Computed values

1. alpha-PbO2 (Pbcn): hybrid DFT (HSE06) net moment 0.00 μB/atom
2. Gd₃TiO₅N (Cmc2₁): r²SCAN+U ΔSCF, scaled to measurement estimated energy of Ce³⁺'s lowest 4f-5d absorption 2.45 eV
3. HfWC₂ (I4₁/amd), H at an interstitial site (Hᵢ): DFT (r2SCAN) binding energy of one added H atom -1.17 eV, volume that one added H atom takes up 7.9 Å³, change of the cell's net moment with one H atom added 0.00 μB
4. Sr-åkermanite (Sr2MgSi2O7) (P-421m): r²SCAN+U, at the ground state's structure estimated depth of Ce³⁺'s 5d level below the conduction band 0.73 eV
5. La₂UO₆ (Fddd): DFT (r2SCAN) volume 14.3 Å³/atom
6. NiZnAs (Pnma): DFT (r2SCAN) net moment 0.00 μB/atom
7. W₈Se₁₁S₁₄ (P-3): r²SCAN+rVV10 volume 20.7 Å³/atom
8. Ba₃Pt₂ZrO₉ (P6₃/mmc): DFT (r2SCAN) calculated band gap 2.38 eV
9. (103) LaIr₂Si₂ surface (I4/mmm): DFT (PBEsol) work function 3.94 eV
10. ZnAl₂S₄ (I-4): r²SCAN, without spin-orbit coupling, over all directions mean electron mass 0.46 m_e
11. CuMoO4-III (P-1), element: O: r²SCAN+U energy of a vacancy of O in a face 2.85 eV
12. CdHfO₃ (R-3): DFT (r2SCAN) net moment 0.00 μB/atom